| Crystal | Case | Method | Remark | d$_{min}$(C–Si) [Å] | Length of the longest carbon–silicon bond [Å] | d(C–Ru_ads) [Å] |
|---|---|---|---|---|---|---|
| (0001) face of SiC (4H polytype) in which every outermost silicon atom carries one hydrogen atom | surface C atom (bonded to 4 Si, and to Ru of the adsorbate; 0.6 Å below the adsorbate-free surface's top heavy atom) beside reacted RuO4 (split into ORu (on C and Si) and 3 × OH (with H from the slab, on Si)), coverage 1.02 per nm² | r²SCAN+rVV10 | other products may be lower | 1.86 | 2.00 | 2.42 |